Calculated properties

Within ωB97M-V/SMD//B3LYP-D4, the aqueous cleavage of the Si-P bond of Si(OH)3-PH2 (a cluster model of phosphorus-doped silicon) by HF (3 further explicit waters, etchant at 1 mol/L, associative path) (remark: this method missed its lab check) is found to have a Gibbs free energy barrier at 25 °C (largest rise from the reactants or any preceding minimum) of 60.7 kJ/mol, a decadic logarithm of the Eyring–Polanyi rate per bond in s⁻¹ at 25 °C with etchant at 1 mol dm⁻³ of 2.2 and a log_10 of the per-bond second-order Eyring rate constant (M⁻¹ s⁻¹) at 25 °C in the dilute limit of 2.2.
Within ωB97M-V/SMD//B3LYP-D4, the aqueous GeCl(OH)2-OGeH3 + H3PO4 reaction (Ge–O cleavage, GeO2 cluster model) (3 further explicit waters, etchant at 1 mol/L, associative path) (remark: this method missed its lab check) is found to have a Gibbs free energy barrier at 25 °C (largest rise from the reactants or any preceding minimum) of 29.1 kJ/mol, a decadic logarithm of the Eyring–Polanyi rate per bond in s⁻¹ at 25 °C with etchant at 1 mol dm⁻³ of 7.7 and a log_10 of the per-bond second-order Eyring rate constant (M⁻¹ s⁻¹) at 25 °C in the dilute limit of 7.7.
Within r2SCAN-D4/SMD//B3LYP-D4, the aqueous oxidation of the Si-B bond of SiH2(OH)-BH3⁻ (a cluster model of boron-doped silicon) by ClO⁻ (3 further explicit waters, etchant at 1 mol/L, one-step oxidation) (remark: this method missed its lab check; continuum solvation is poor at so high a charge; only the oxidant's O transfer was searched, and its Cl transfer may be much faster) is found to have a Gibbs free energy barrier at 25 °C (largest rise from the reactants or any preceding minimum) of 53.0 kJ/mol and a decadic logarithm of the Eyring–Polanyi rate per bond in s⁻¹ at 25 °C with etchant at 1 mol dm⁻³ of 3.5.
Si-H oxidation of SiH(OH)2-H by H2O2(aq) (3 further explicit waters, etchant at 1 mol/L, an alternative to the lowest path found, multistep oxidation) was studied in LC-ωPBE-D3(BJ)/SMD//B3LYP-D4 (remark: this method missed its lab check), where its Gibbs free energy barrier at 25 °C (largest rise from the reactants or any preceding minimum) equals 151.0 kJ/mol.